[r2SCAN on HSE06 geometries] o-HfO2 (Pca21, orthorhombic), vacancy-Zr pair (V(O)–Zr(Hf)), charge +1, spin 1/2, on the O site with 3 Hf at a mean 2.10 Å, about C1 symmetry, nucleus: O with 3 Hf at 2.13 to 2.27 Å and 1 Zr at 2.16 Å, 2.16 Å from the atom with the most spin (remark: the electron may be partly the host's own; in a test radical the isotropic part was over 25% off the all-electron value): isotropic hyperfine parameter a for ¹⁷O = -14.7 MHz, electron–nuclear dipolar coupling constant T for ¹⁷O (A∥ = A_iso + 2T) = -2.27 MHz
[r2SCAN+rVV10 with PBEsol's Born charges and ε∞] perovskite SrZrO3 with 1 Sc for Zr and 1 Ta for Zr in 8 formula units, lowest arrangement found, stress-free, space group P-1, pseudocubic axes a ≤ b ≤ c, single domain at 0 K and fixed strain (remark: this method missed its lab check): average static dielectric constant = 35.8, zero-frequency relative permittivity along a = 35.0, static εr along b = 36.6, static relative permittivity along the c axis = 35.8